Crystal  Symmetry  Case  Functional  Remark  Result
NiPtCoFe  Pmmm, orthorhombic  -  DFT-PBEsol  doubtful: the k-mesh, or the interpolation on it, may be too coarse  electronic density of states near the Fermi level (within about 0.2 eV) 0.731 states/eV per atom; mean magnitude of the group velocity on the Fermi surface 3.662 10⁵ m/s; near-E_F spin polarization -39.56 %
SnGe2Si5  P3m1, trigonal  -1.6% biaxial strain in the (0001) plane  PBEsol+SOC  -  electronic density of states near the Fermi level (within about 0.2 eV) 0.131 states/eV per atom